r2SCAN+rVV10//rev-vdW-DF2 run on *AlF2 → *AlF + *F on RuAl(100) (Al-terminated) (remark: this method puts whole depositions too far uphill) finished: energy change of the surface reaction, each species adsorbed on its own = 0.57 eV
ωB97M-V//ωB97X-D3(BJ) run on gaseous CuCl(CNMe), name: chloro(methyl isocyanide)copper finished: ΔE_relax (cation, neutral geometry → cation geometry) = -0.11 eV